| Formula | Functional | Remark | Result |
|---|---|---|---|
| formation of [SnCl(OH)₅]²⁻ from [Sn(OH)₆]²⁻, Cl⁻ and H⁺ in aqueous solution with release of H₂O | r²SCAN-D4/SMD//B3LYP-D4 with no outer waters and a literature proton hydration energy | not checked against measurements, and ωB97M-V/SMD's mean absolute error on binding constants is 8.1 log units | log10 of the equilibrium constant at 25 °C 14.9 |
| aqueous-phase conversion of [VO₂Cl(H₂O)₃] to [VOCl₂(OH)(H₂O)₂] with uptake of Cl⁻ and H⁺ and release of H₂O | ωB97M-V/SMD//B3LYP-D4 with no outer waters and a literature proton hydration energy | not checked against measurements, and ωB97M-V/SMD's mean absolute error on binding constants is 8.1 log units | log10 of the equilibrium constant at 25 °C 2.2; standard Gibbs energy of reaction at 25 °C -12.7 kJ/mol |
| the aqueous equilibrium [NbF4(OH)(H2O)] + HF ⇌ [NbF5(H2O)2] | DLPNO-CCSD(T)/CBS//B3LYP-D4 plus ωB97M-V/SMD solvation with no outer waters | not checked against measurements, and ωB97M-V/SMD's mean absolute error on binding constants is 8.1 log units | log10 of the equilibrium constant at 25 °C 1.2 |
| the aqueous equilibrium [TeO(OH)5]⁻ + HF ⇌ [TeOF(OH)4]⁻ + H2O | ωB97M-V/SMD//B3LYP-D4 with no outer waters | not checked against measurements, and ωB97M-V/SMD's mean absolute error on binding constants is 8.1 log units | log10 of the equilibrium constant at 25 °C 7.3; standard Gibbs energy of reaction at 25 °C -41.8 kJ/mol |